Computed values

Task: estimate the HSE result for a neutral Na vacancy (site 1 of 2) in Na2SrPbCl6 in R3 (40-atom cell).
Answer: theoretical largest eigenvalue gap in the neighborhood of the Fermi level 5.109 eV, theoretical HOMO-LUMO gap 0.000 eV, total spin moment m<sub>s</sub> of the cell 1 μ_B and maximum local spin moment 0.057 μ_B

Task: estimate the HSE result for an Au dopant on a Pb site in PbSe<sub>2</sub> (lead diselenide) in I4/mcm, #140 (1/8 substitution).
Answer: theoretical largest eigenvalue gap in the neighborhood of the Fermi level 0.294 eV and theoretical HOMO-LUMO gap 0.000 eV

Q: What does HISS give for Mg<sub>2</sub>CdHgTe<sub>4</sub> in I-4, #82?
A: The theoretical largest eigenvalue gap in the neighborhood of the Fermi level is 2.220 eV and the theoretical HOMO-LUMO gap is 2.220 eV.

Task: estimate the r2SCAN+D3(BJ) result for a neutral S vacancy (site 2 of 3) in W2S3Te in P2/m (24-atom cell).
Answer: theoretical largest eigenvalue gap in the neighborhood of the Fermi level 0.405 eV and theoretical HOMO-LUMO gap 0.405 eV

Task: estimate the HSE result for a N dopant on an O site in a sheet of CrOCl (chromium(III) oxychloride) (N doping level: 12.5%).
Answer: theoretical largest eigenvalue gap in the neighborhood of the Fermi level 1.765 eV, theoretical HOMO-LUMO gap 1.506 eV, total spin moment m<sub>s</sub> of the cell 23 μ_B and maximum local spin moment 2.910 μ_B

Q: What does HSE give for CaMnF6 in Fm-3m?
A: The theoretical largest eigenvalue gap in the neighborhood of the Fermi level is 5.393 eV, the theoretical HOMO-LUMO gap is 5.393 eV and the maximum local spin moment is 2.860 μ_B.

Task: estimate the r²SCAN result for Zn<sub>7</sub>S<sub>2</sub>Te<sub>5</sub> in R3m, #160.
Answer: theoretical largest eigenvalue gap in the neighborhood of the Fermi level 0.818 eV and theoretical HOMO-LUMO gap 0.818 eV

Task: estimate the HSE result for a Si dopant on a P site (site 3 of 4) in Ga<sub>2</sub>Al<sub>5</sub>P<sub>4</sub>As<sub>3</sub> in R3m, #160 (1/16 substitution).
Answer: theoretical largest eigenvalue gap in the neighborhood of the Fermi level 1.617 eV and theoretical HOMO-LUMO gap 0.000 eV